{"formula": "bct Sn", "sg": "I4/mmm", "xc": "WC", "density of states within about 0.2 eV of the Fermi level [states/eV per atom]": 0.518, "mean Fermi velocity [10⁵ m/s]": 15.50, "Drude plasma energy (mean over directions) [eV]": 11.31, "Drude plasma energy (in the basal plane) [eV]": 11.42, "Drude plasma energy (along c) [eV]": 11.07, "resistivity times mean free path, ρλ (mean over directions) [10⁻¹⁶ Ω m²]": 6.144}